DFT results

Crystal, Symmetry, System, Method, Length of the H–As bond at the defect center in a supercell of 64 lattice sites with single-k-point sampling [angstrom]
CuAu-I ordered GaInAs₂, P4̄m2, "(V_In–Hᵢ) defect complex, mostly random alloy modeled as a (001) monolayer superlattice of In and Ga, -2 charge state, Cs point symmetry", PBEsol at r2SCAN's lattice, 1.539